r2SCAN+U+rVV10 run on AgBr5MnNa2 in Cmc21 finished: nearest neighbours (Mn–Br) = 2.56 Å, nearest neighbours (Ag–Br) = 2.65 Å, nearest neighbours (Na–Br) = 2.95 Å
r2SCAN meta-GGA run on Pd3ZnB in Cc finished: elastic constant (C44) = 34.2 GPa, elastic constant (C55) = 36.3 GPa, elastic constant (C66) = 65.1 GPa, elastic constant (C15) = 44.7 GPa, elastic constant (C25) = 10.4 GPa, elastic constant (C35) = -3.8 GPa
r2SCAN+rVV10 run on Y4IrTe2S in P2/m finished: mean interband ε2 from 800 to 2500 nm = 13
r2SCAN+rVV10 run on HfSSe in C2/m finished: volume = 25 Å³/atom
r2SCAN meta-GGA run on B2K3LaO6 in Pnnm finished: electrons per atom (filled shells, B 2p) = 1.1, band centre from the valence band top (filled shells, B 2p) = -3.98 eV, electrons per atom (filled shells, O 2p) = 4.9, band centre from the valence band top (filled shells, O 2p) = -2.38 eV
HSE06 hybrid DFT run on At2BrY in C2/m finished: theoretical least direct gap = 3.15 eV, theoretical band gap with spin-orbit coupling = 2.53 eV, theoretical least direct gap with spin-orbit coupling = 2.59 eV
r2SCAN+rVV10 run on Br3GeNa in R3c finished: mean Bader basin volume (Na) = 9.8 Å³, mean Bader basin volume (Ge) = 18.8 Å³, mean Bader basin volume (Br) = 39.5 Å³
r2SCAN meta-GGA run on GaRuSc in P-62m finished: reflectance (450 nm) = 47 %, reflectance (550 nm) = 51 %, reflectance (633 nm) = 58 %, reflectance (650 nm) = 58 %
HSE06 hybrid DFT run on Fr2PuO5 in P4/mmm finished: theoretical band gap = 2.2 eV
r2SCAN meta-GGA run on Pd2TiZr3 in P4mm finished: electrons per atom (filled shells, Zr 4d) = 3.1, band centre from the Fermi level (filled shells, Zr 4d) = -1.71 eV, electrons per atom (filled shells, Ti 3d) = 2.8, band centre from the Fermi level (filled shells, Ti 3d) = -1.43 eV, electrons per atom (filled shells, Pd 4d) = 9.2, band centre from the Fermi level (filled shells, Pd 4d) = -3.83 eV
r2SCAN meta-GGA run on Ni7GaAs2 in I4/mmm finished: formation energy = -0.3 eV/atom
r2SCAN meta-GGA run on Be3P2 in P42/nmc finished: formation energy = -0.3 eV/atom
r2SCAN meta-GGA run on HfNi10Zr in Pmmm finished: mean Bader charge (Hf) = 1.81 e, mean Bader charge (Zr) = 1.77 e, mean Bader charge (Ni) = -0.36 e
r2SCAN meta-GGA run on AlGa12In3 in P4/mmm finished: nearest neighbours (Ga–Al) = 2.81 Å, nearest neighbours (Ga–Ga) = 2.81 Å, nearest neighbours (In–Ga) = 2.81 Å
r2SCAN+rVV10 run on KPbPuCl6 in P42nm finished: magnetisation = 0.20 T
r2SCAN meta-GGA run on CdInNa2O4 in P2/m finished: net magnetic moment = 0.1 μB/atom
r2SCAN meta-GGA run on Al3PtY in Pnma finished: states at the Fermi level = 0.35 per eV per atom
r2SCAN + spin-orbit coupling run on CH3N5 in P212121 finished: valence spin splitting = 0.00 meV, conduction spin splitting = 0.00 meV
r2SCAN meta-GGA run on AlCaCu2Si in Imm2 finished: interband ε2 (3 eV) = 12, interband ε2 (5 eV) = 6.6
r2SCAN+rVV10 run on C7H8AuBrN2 in P-1 finished: mean Bader basin volume (N) = 10.5 Å³, mean Bader basin volume (H) = 5.8 Å³, mean Bader basin volume (Au) = 29.7 Å³, mean Bader basin volume (C) = 10.6 Å³, mean Bader basin volume (Br) = 36.6 Å³
r2SCAN meta-GGA run on N4NpPm2 in Pbam finished: formation energy = -1.6 eV/atom
HSE06 hybrid DFT run on C16H12O5 in P-1 finished: theoretical least direct gap = 2.37 eV, theoretical band gap with spin-orbit coupling = 2.37 eV
HSE06 hybrid DFT run on Bi2NiGaO6 in R3 finished: sizes of the largest moments within atomic spheres (Ni) = 1.72 μB, sizes of the largest moments within atomic spheres (O) = 0.23 μB
r2SCAN meta-GGA run on Bi2MgO6Pd in P21/c finished: gap slope with pressure = 7.0 meV/GPa, theoretical gap slope with log volume = -0.68 eV, theoretical least direct gap slope with log volume = 0.18 eV, hydrostatic bulk modulus = 97.6 GPa
r2SCAN meta-GGA run on B2MoNb2Ru5 in P4/mbm finished: field gradient Vzz (Nb) = -5.72 ×10²¹ V/m², field gradient's asymmetry (Nb) = 0.63, quadrupole coupling size (Nb) = 44.3 MHz, highest NQR line (Nb) = 7.14 MHz, field gradient Vzz (Mo) = -7.05 ×10²¹ V/m², field gradient's asymmetry (Mo) = 0.00
r2SCAN meta-GGA run on Ag2Cl2F2Pd in Cmce finished: field gradient Vzz (Ag) = -4.22 ×10²¹ V/m², field gradient's asymmetry (Ag) = 0.70, field gradient Vzz (Cl) = 10.6 ×10²¹ V/m², field gradient's asymmetry (Cl) = 0.94, quadrupole coupling size (Cl) = 20.9 MHz, highest NQR line (Cl) = 11.9 MHz
r2SCAN+rVV10 run on Cs4AuHCl2 in P2/m finished: hole mass (along b) = 6.8 m_e, hole mass (at 3° from [10−1]) = 26 m_e
r2SCAN meta-GGA run on MnSiTb in Pnma finished: interband ε2 (3 eV) = 10, interband ε2 (5 eV) = 9.0
r2SCAN meta-GGA run on CuNaPaS3 in Cmcm finished: electrons per atom (filled shells, Cu 3d) = 9.7, band centre from the valence band top (filled shells, Cu 3d) = -3.14 eV, electrons per atom (filled shells, Pa 6d) = 2.5, electrons per atom (filled shells, Pa 5f) = 1.9, band centre from the valence band top (filled shells, Pa 5f) = -1.25 eV, electrons per atom (filled shells, S 3p) = 4.7
r2SCAN meta-GGA run on AlAuPd in P-62m finished: reflectance (450 nm) = 62 %, reflectance (550 nm) = 61 %, reflectance (633 nm) = 64 %, reflectance (650 nm) = 63 %
r2SCAN meta-GGA run on Ag2Fe2O5S2Sr3 in I4/mmm finished: largest spin moment within a sphere = 3.59 μB
r2SCAN meta-GGA run on Al2Cu3Ni3 in Pmmm finished: unscreened plasma energy of free electrons = 4.68 eV, least unscreened plasma energy over polarisations = 3.64 eV, lowest plasmon = 18.40 eV, plasmonic quality −ε1/ε2 at 633 nm = 0.51, sunlight absorbed by an opaque piece = 35 %, daylight through a 10 nm film = 30 %